Computed values

formula	system	functional	remark	log10 of the attempt frequency for reaction from the adsorbed state in s⁻¹ at 250 °C	log10 of the forward rate constant from the adsorbed state (s⁻¹) at 250 °C
bare Cu(111) surface	reaction Hf(NMe2)4 → C8H23HfN4* + H* (by C-H scission; Hf(NMe2)4 = tetrakis(dimethylamido)hafnium) at a full inhibitor layer of butylamine (bound by BuNH2 → C4H10N* + ½ H2; 6.1 per nm²), 1.48 nm² cell, gas at 10 Pa	transition-state theory on r2SCAN+rVV10	not checked against measurements; a surface atom is drawn up, over an unknown barrier; from a constrained structure, not a true saddle; with estimated vibrations	9.9	-31.5
amorphous HfO2 surface with an OH density of 6.7 nm⁻²	reaction [C5H7O2]* + Ru(EtCp)2 → EtCp* + [C5H7O2]Ru(EtCp)* (Ru(EtCp)2 = bis(ethylcyclopentadienyl)ruthenium) at a full inhibitor layer of acetylacetone (enol) (bound by Hacac + OH* → C5H7O2* + H2O; 3.3 per nm²), 1.19 nm² cell, gas at 10 Pa	transition-state theory on r2SCAN+rVV10	not checked against measurements; crowded by its periodic images; from a constrained structure, not a true saddle; one patch of a glass that a learned potential made; with estimated vibrations	12.5	-31.5
bare W(110) surface	reaction Ru(tmm)(CO)3 → Ru(tmm)(CO)2* + CO* (Ru(tmm)(CO)3 = tricarbonyl(trimethylenemethane)ruthenium), 1.13 nm² cell, gas at 10 Pa	transition-state theory on r2SCAN+rVV10	this method missed its lab check on sticking probabilities; the adsorbed molecule has a nearly broken bond; with estimated vibrations	13.6	9.6
amorphous Ta2O5 surface with an OH density of 4.7 nm⁻²	reaction Hf(OiPr)4 → Hf(OiPr)3* + OiPr* (Hf(OiPr)4 = tetraisopropoxohafnium), 1.27 nm² cell, gas at 10 Pa	transition-state theory on r2SCAN+rVV10	this method missed its lab check on sticking probabilities; crowded by its periodic images; one patch of a glass that a learned potential made; the adsorbed molecule has a nearly broken bond; the saddle may be that of another motion; the slab has a lower form; with estimated vibrations	15.6	5.2
non-crystalline Si3N4 with 4.3 surface NH2 and 4.3 surface NH per square nanometer	reaction N-H* + HfCp2Cl2 → N-Hf(C5H5)2Cl* + HCl (HfCp2Cl2 = dichlorobis(cyclopentadienyl)hafnium) at a full inhibitor layer of acetylacetone (enol) (bound by Hacac + NH2* → C5H7O2* + NH3; 3.4 per nm²), 1.16 nm² cell, gas at 10 Pa	transition-state theory on r2SCAN+rVV10	not checked against measurements; from a constrained structure, not a true saddle; its edge-sharing tetrahedra may be unusually reactive; one patch of a glass that a learned potential made; the slab has a lower form; with estimated vibrations	11.3	-74.6
amorphous SiO2 surface with an OH density of 4.1 nm⁻²	reaction Mo(CO)6 → Mo(CO)5* + CO at a full inhibitor layer of butanoic acid (bound by nPrCOOH + OH* → C4H7O2* + H2O; 3.4 per nm²), less one molecule per cell,, 1.45 nm² cell, gas at 10 Pa	transition-state theory on r2SCAN+rVV10	not checked against measurements; one patch of a glass that a learned potential made; the slab has a lower form; with estimated vibrations	12.2	-0.2
AlN(0001) with 3/4 ML NH2 and 1/4 ML NH3 on the top-layer Al atoms	reaction NH2* + BuPO3H2 → O2P(OH)Bu* + NH3 (BuPO3H2 = butylphosphonic acid), 1.00 nm² cell, gas at 10 Pa	transition-state theory on r2SCAN+rVV10	this method missed its lab check on sticking probabilities; a higher saddle may lie on the way; the polar slab has an unscreened field; with estimated vibrations	13.3	-15.6
bare TiN(100)	reaction CF3C2H4SH → C3H4F3S* + H* (by S-H scission, with the H going to the surface's N), 1.16 nm² cell, gas at 10 Pa	transition-state theory on r2SCAN+rVV10	this method missed its lab check on sticking probabilities; with estimated vibrations	13.2	12.7